Computed values

crystal & system & functional & remark & core-level N 1s binding-energy shift (relative to N bonded to 2 H and C in gaseous tBuNH2) [eV] \\
\hline
hydroxylated m-HfO2(-111) with terminal and bridging OH coverages of 2.3 and 2.3 nm⁻² & N atom (bonded to 2 H and C, and to Hf of the surface; donating an H bond to O) of intact adsorbed tBuNH2, adsorbate coverage of 0.76 per nm² & HSE06 ΔSCF on r2SCAN+rVV10 geometries & not checked against measurements & -0.30 \\